formula & theory & γ_surf [J/m2] & threshold chemical potential for clearing [eV] & mean surface stress ⟨f⟩ [N/m] & distance in chemical potential to a phase boundary [eV] & energy of segregation [eV] \\
\hline
C in Si(001) at +3% strain under As at Δμ = −0.03 eV & VASP (PBE) & 0.449 & -0.829 & 1.67 & 0.73 & 0.506 \\